Calculated properties

compound, space group, theory, mean separation ⟨d⟩ between zirconium and its 3 closest neighbors [Å]
Zr2B, C2/m, r2SCAN meta-GGA, 2.539